Q: What does LDA give for a neutral missing S atom (VS) (next to 1 Ti and 2 Zr) in monoclinic ZrTiS4 (P2_1/m) (24-atom cell) (remark: doubtful: the moment doesn't fit the electron count, so bands are partly filled on this k-mesh)?
A: The M_tot per cell is 1.012 μB and the largest atomic spin magnetic moment is 0.209 μB.